Calculated properties

## bond-switch-generated a-SiO<sub>2</sub> of normal density, one CH4 molecule, at one cell's lowest site, centred 3.25 Å from the nearest atom of the undisturbed glass, closest contact H to O 2.41 Å
r2SCAN+rVV10 results
remark: not checked against measurements; the glass is a bond-switching model
energy of solution from the gas phase (negative if energetically favourable): -0.31 eV
zero-point energy correction to the solution energy: 0.05 eV

## amorphous sp²-bonded BN, one Ar atom, at one cell's lowest site, centred 3.05 Å from the nearest atom of the undisturbed glass, closest contact Ar to B 3.09 Å
r2SCAN+rVV10 results
remark: not checked against measurements; the glass is a bond-switching model
energy of solution from the gas phase (negative if energetically favourable): -0.28 eV
zero-point energy correction to the solution energy: 0.01 eV

## NbN (niobium nitride) (P-6m2), Si substituting for Nb (Si<sub>Nb</sub>)
r2SCAN results
remark: not checked against measurements
defect formation energy of dissolved Si, chemical potentials fixed by bulk Si and bulk Nb: 4.48 eV

## Mo<sub>2</sub>N (dimolybdenum nitride) (I4<sub>1</sub>/amd), Ru interstitial defect (Ru<sub>i</sub>)
RPBE on r2SCAN geometries results
remark: not checked against measurements; the host's order may not be its lowest; the perfect host can distort, which makes this less sure; the ideal crystal is unstable in this method; a lower, rearranged form of the interstitial may be missing; a lower, disordered structure isn't counted
impurity formation energy of Ru with μ_Ru = E<sub>bulk</sub>(Ru): 4.76 eV

## interstitial Ag in amorphous Ta<sub>40</sub>W<sub>35</sub>Si<sub>25</sub>, relaxed from the largest voids, mean over sites
r2SCAN results
remark: not checked against measurements; a learned potential made the glass; the glass settled further at some sites
solution energy with bulk silver as the reference state: 1.96 eV

## interstitial In in amorphous Ti<sub>37</sub>Al<sub>27</sub>C<sub>36</sub>, relaxed from the largest voids, mean over sites
r2SCAN results
remark: not checked against measurements; a learned potential made the glass
solution energy with bulk indium as the reference state: 1.18 eV

## single Li interstitial in amorphous SiOₓ, x = 1.5, charge +1, Fermi level at mid-gap, mean over cells' lowest sites
DD-PBE0 on r2SCAN geometries results
remark: not checked against measurements; the glass is a bond-switching model
solution energy (atomic Li reference): -2.64 eV

## OSG network (SiCOH) of composition Si<sub>27</sub>C<sub>18</sub>O<sub>45</sub>H<sub>54</sub> with 1.5 silicon atoms per CH3 group, one CO molecule, at one cell's lowest site, centred 2.51 Å from the nearest atom of the undisturbed glass, closest contact O to H 2.55 Å
r2SCAN on r2SCAN+rVV10 geometries results
remark: not checked against measurements; the glass is a bond-switching model
energy of solution from the gas phase (negative if energetically favourable): 0.00 eV

## interstitial Sn solute atom in hydrogenated amorphous silicon carbonitride SiCN:H (39% H), charge 0, mean over cells' lowest sites
DD-PBE0 on r2SCAN geometries results
remark: not checked against measurements; the glass is a bond-switching model
solution energy (atomic Sn reference): -1.64 eV

## Ru (ruthenium) (P6<sub>3</sub>/mmc), one fluorine atom captured by a single vacancy, F next to 3 Ru, including the vacancy's formation, F taken from F2 gas
RPBE on rescaled r2SCAN geometries results
remark: not checked against measurements
E<sub>sol</sub> (no ZPE): 2.07 eV
solution energy including r2SCAN zero-point energy: 2.09 eV

## Nb<sub>2</sub>O<sub>5</sub> glass, one He atom, at one cell's lowest site, centred 2.78 Å from the nearest atom of the undisturbed glass, closest contact He to O 2.81 Å
r2SCAN on r2SCAN+rVV10 geometries results
remark: not checked against measurements; a learned potential made the glass
energy of solution from the gas phase (negative if energetically favourable): 0.03 eV

## Al<sub>3</sub>Sc (scandium trialuminide) (Pm-3m), P interstitial defect (P<sub>i</sub>), most stable site, P next to 5 Al and 4 Sc, host Al displaced off the lattice sites, P taken from P2 gas
PBEsol on rescaled r2SCAN geometries results
remark: not checked against measurements
E<sub>sol</sub> (no ZPE): 0.78 eV
solution energy including r2SCAN zero-point energy: 0.81 eV

## hydrogenated amorphous silicon carbonitride (a-SiCN:H, 39 at.% H, Si<sub>36</sub>N<sub>22</sub>C<sub>28</sub>H<sub>54</sub> cell), one H2 molecule, at one cell's lowest site, centred 2.4 Å from the nearest atom of the undisturbed glass, closest contact H to H 2.39 Å
rev-vdW-DF2 on r2SCAN+rVV10 geometries results
remark: not checked against measurements; the glass is a bond-switching model
energy of solution from the gas phase (negative if energetically favourable): -0.14 eV

## WSi2 (I4/mmm), interstitial Sn
optB86b-vdW on r2SCAN geometries results
remark: not checked against measurements; may not be converged with the cell's size; a lower, disordered structure isn't counted; it pushes an atom of Si off its site
impurity formation energy of Sn with μ_Sn = E<sub>bulk</sub>(Sn): 8.25 eV

## MoSi<sub>2</sub> (molybdenum disilicide) (I4/mmm), Pt substituting for Mo (Pt<sub>Mo</sub>)
RPBE on r2SCAN geometries results
remark: not checked against measurements; may not be converged with the cell's size
defect formation energy of dissolved Pt, chemical potentials fixed by bulk Pt and bulk Mo: 1.94 eV

## an extra Sn atom in organosilicate glass (SiCOH) with CH2 as a quarter of its bridges, charge 0, mean over cells' lowest sites
DD-PBE0 on r2SCAN geometries results
remark: not checked against measurements; the glass is a bond-switching model
solution energy (atomic Sn reference): -0.91 eV